[r²SCAN+rVV10] Zr-alloyed PbTiO3 perovskite with 6 Zr on the Ti sublattice per 8 formula units, one quasi-random cell, stress-free, space group Cc (remark: not checked against measurements): mean bond distance around Pb = 2.630 Å, minimum first-shell bond length R_min of Pb = 2.386 Å, CN_eff(Pb) = 6.9, maximum displacement of lead atoms from their ideal sites = 0.56 Å, mean bond distance around Zr = 2.090 Å, minimum first-shell bond length R_min of Zr = 2.018 Å